First-principles data

CO* → C* + O* on Ru(10-15); rev-vdW-DF2 (remark: not checked against measurements); surface reaction energy ΔE, each adsorbate in its own cell: -0.33 eV
methylated amorphous SiO2 with 2.8 × 10¹⁴ Si-CH3/cm² and 1.4 × 10¹⁴ OH/cm² (SiOCH model), reaction O-H* + Ru(acac)2(CO)2 → O-Ru(acac)(CO)2* + Hacac (Ru(acac)2(CO)2 = bis(acetylacetonato)dicarbonylruthenium), A = 1.45 nm² per cell; rev-vdW-DF2//r2SCAN+rVV10 (remark: not checked against measurements; one patch of a glass that a learned potential made; the slab may have a lower form); reaction energy to the adsorbed products, relative to the separated reactants: -0.57 eV; reaction energy from the separated reactants to the separated products: 1.07 eV; reaction energy from the separated reactants to the separated products, with the surface annealed: 0.80 eV; by-product desorption energy: 1.64 eV
H-transfer step from adsorbed NH2NH to the Mo(110) surface, NH2NH* → NH2N* + H*; rev-vdW-DF2 (remark: not checked against measurements); surface reaction energy ΔE, each adsorbate in its own cell: -0.66 eV
dissociation of adsorbed SiCl3I into SiCl2I* and Cl* on Si-terminated NiSi2(111); r2SCAN+rVV10//rev-vdW-DF2 (remark: not checked against measurements); surface reaction energy ΔE, each adsorbate in its own cell: -1.22 eV
CH3CHCHC(a) → CH2CHCHC(a) + H(a) step on the C49-TiSi2(021) slab terminated by Si (bulk cell with a < c < b); RPBE//rev-vdW-DF2 (remark: not checked against measurements); surface reaction energy ΔE, each adsorbate in its own cell: 0.24 eV
bare tungsten(110), reaction WOCl4 → WOCl3* + Cl* at a full inhibitor layer of butanethiol (bound by BuSH → C4H9* + S* + ½ H2; 2.7 per nm²), less one molecule per cell,, A = 1.48 nm² per cell; r2SCAN+rVV10 (remark: not checked against measurements); reaction energy to the adsorbed products, relative to the separated reactants: -4.29 eV
amorphous HfO2 surface with an OH density of 6.7 nm⁻², reaction O-H* + B2H6 → O-B2H5* + H2, A = 1.19 nm² per cell; r2SCAN+rVV10 (remark: not checked against measurements; one patch of a glass that a learned potential made; other bonds change too); reaction energy to the adsorbed products, relative to the separated reactants: -0.69 eV; reaction energy from the separated reactants to the separated products: -0.60 eV; by-product desorption energy: 0.09 eV
dissociation of adsorbed SiHCl into SiH* and Cl* on Si-terminated CoSi2(111); RPBE//rev-vdW-DF2 (remark: not checked against measurements); surface reaction energy ΔE, each adsorbate in its own cell: 0.05 eV